baddeleyite-type HfO₂, Zr-H pair (Zr_{Hf}–Hᵢ), charge -1, C1 symmetry, atom: the defect's H, with 2 Hf, 1 Zr and 4 O as neighbours by r²SCAN → largest principal self-force constant with all other atoms frozen 8.35 eV/Å², intermediate principal value of the onsite force-constant tensor Φ_ii (all other atoms clamped) 7.09 eV/Å², on-site force constant along the softest direction (all other atoms fixed) 3.10 eV/Å², harmonic zero-point energy difference (H minus D) 68 meV
quartz (O₂Si) (P3₂21), F-P pair (FO–PSi), charge 0, C1 symmetry, atom: the defect's F, with 1 Si as neighbours by r²SCAN → largest principal self-force constant with all other atoms frozen 37.1 eV/Å², intermediate principal value of the onsite force-constant tensor Φ_ii (all other atoms clamped) 3.94 eV/Å², on-site force constant along the softest direction (all other atoms fixed) 3.51 eV/Å²
Si-I, Sb-C pair (Sb_{Si}–Cᵢ), charge -1, Cs symmetry, atom: the defect's C, with 3 Si as neighbours by r²SCAN → largest principal self-force constant with all other atoms frozen 38.5 eV/Å², intermediate principal value of the onsite force-constant tensor Φ_ii (all other atoms clamped) 25.0 eV/Å², on-site force constant along the softest direction (all other atoms fixed) 2.22 eV/Å²
bixbyite In₂O₃, N interstitial (Nᵢ), charge +2, C1 symmetry, atom: the defect's N, with 2 O and 1 In as neighbours by r²SCAN → largest principal self-force constant with all other atoms frozen 46.2 eV/Å², intermediate principal value of the onsite force-constant tensor Φ_ii (all other atoms clamped) 31.1 eV/Å², on-site force constant along the softest direction (all other atoms fixed) 2.74 eV/Å²
diamond-cubic Ge, O-O pair (Oᵢ–Oᵢ), at the measured lattice, charge 0, Cs symmetry, atom: the other of the defect's two O, with 2 Ge as neighbours by r²SCAN → largest principal self-force constant with all other atoms frozen 32.9 eV/Å², intermediate principal value of the onsite force-constant tensor Φ_ii (all other atoms clamped) 12.7 eV/Å², on-site force constant along the softest direction (all other atoms fixed) 1.42 eV/Å²
alpha-Al₂O₃ (R3̄c), C-Si pair (CAl–SiAl), charge 0, C3 symmetry, atom: the defect's Si, with 6 O as neighbours by r²SCAN → largest principal self-force constant with all other atoms frozen 29.5 eV/Å², intermediate principal value of the onsite force-constant tensor Φ_ii (all other atoms clamped) 29.4 eV/Å², on-site force constant along the softest direction (all other atoms fixed) 23.0 eV/Å²
wurtzite GaN (P63mc), S on N's site next to interstitial N, charge 0, Cs symmetry, atom: the defect's N, with 1 S and 3 Ga as neighbours by r²SCAN → largest principal self-force constant with all other atoms frozen 32.3 eV/Å², intermediate principal value of the onsite force-constant tensor Φ_ii (all other atoms clamped) 29.9 eV/Å², on-site force constant along the softest direction (all other atoms fixed) 7.26 eV/Å²
β-N₄Si₃ (P6₃/m), C-O pair (C_{Si}–Oᵢ), charge -2, C1 symmetry, atom: the defect's C, with 1 O and 2 N as neighbours by r²SCAN (remark: further local modes may be missing) → largest principal self-force constant with all other atoms frozen 78.8 eV/Å², intermediate principal value of the onsite force-constant tensor Φ_ii (all other atoms clamped) 41.4 eV/Å², on-site force constant along the softest direction (all other atoms fixed) 17.6 eV/Å²
hexagonal BN, C-C pair (CB–CN), at the measured lattice, charge +1, C2v symmetry, atom: the defect's C nearest to N, with 2 N and 1 C as neighbours by r²SCAN → largest principal self-force constant with all other atoms frozen 60.9 eV/Å², intermediate principal value of the onsite force-constant tensor Φ_ii (all other atoms clamped) 59.3 eV/Å², on-site force constant along the softest direction (all other atoms fixed) 17.7 eV/Å²
4H-SiC (P63mc), Ti on Si's site next to interstitial O, 4H polytype, charge 0, Cs symmetry, atom: the defect's O, with 1 C, 1 Si and 1 Ti as neighbours by r²SCAN (remark: the structure may be metastable in r2SCAN) → largest principal self-force constant with all other atoms frozen 61.5 eV/Å², intermediate principal value of the onsite force-constant tensor Φ_ii (all other atoms clamped) 23.1 eV/Å², on-site force constant along the softest direction (all other atoms fixed) 3.80 eV/Å²
β-Ga2O3 (C2/m), Sn on Ga's site next to interstitial H, charge 0, at a 6-fold site of Ga, Cs symmetry, atom: the defect's H, with 2 Ga as neighbours by r²SCAN → largest principal self-force constant with all other atoms frozen 10.2 eV/Å², intermediate principal value of the onsite force-constant tensor Φ_ii (all other atoms clamped) 8.50 eV/Å², on-site force constant along the softest direction (all other atoms fixed) 3.85 eV/Å², harmonic zero-point energy difference (H minus D) 75 meV
HfZrO4 (Pc), N on O's site, polar orthorhombic phase, Hf and Zr in alternate (001) planes, charge -1, at a 4-fold site of O, C1 symmetry, atom: the defect's N, with 2 Hf, 2 Zr and 3 O as neighbours by r²SCAN → largest principal self-force constant with all other atoms frozen 23.9 eV/Å², intermediate principal value of the onsite force-constant tensor Φ_ii (all other atoms clamped) 18.3 eV/Å², on-site force constant along the softest direction (all other atoms fixed) 15.1 eV/Å²